Calculated properties

When tetragonal B₂NP (P4̄m2, tetragonal) (under biaxial strain of +2% in the (001) plane) is calculated with GFN1-xTB (tight binding), the volume is 9.1 Å³/atom.

When MgHg4STe4 (Imm2) (-1% uniaxial strain along [001]) is calculated with PBEsol+D3, the volume is 31.1 Å³/atom.

We ran PET-MAD-S 1.6 (machine-learned potential) on PdTl2F6 (Fm-3m) and found that its volume is 17.5 Å³/atom.

When hexagonal W₅TiN₆ (P6̄m2, hexagonal) is calculated with GGA-PBEsol, the volume is 9.9 Å³/atom.

When O3-NaCoO2 (R-3m) (-1% biaxial strain in the (0001) plane) is calculated with PET-MAD-S 1.6+D3(BJ) (machine-learned potential), the volume is 9.0 Å³/atom.

When GdYIr3Ga (R3m) (at 8 GPa) is calculated with HSE06, the volume is 17.1 Å³/atom.

When orthorhombic Ti₂MoSi (Ama2, orthorhombic) is calculated with r2SCAN+SOC, the volume is 15.0 Å³/atom.

We ran MACE-MPA-0 (machine-learned potential) on orthorhombic BaAuInGa₂ (Imm2, orthorhombic) and found that its volume is 25.2 Å³/atom.